Calculated properties

L12 TaCo3 (Pm-3m) by r2SCAN => max. atomic moment 0.84 Bohr magnetons, J_s 0.45 T, magnitude of the spin polarization at the Fermi level 92 %, energy advantage of parallel spin alignment over the best alternative arrangement 24 meV per magnetic atom
Fe4Si (I4/m, No. 87) by r2SCAN => max. atomic moment 2.62 Bohr magnetons, J_s 2.01 T, magnitude of the spin polarization at the Fermi level 26 %, energy advantage of parallel spin alignment over the best alternative arrangement 154 meV per magnetic atom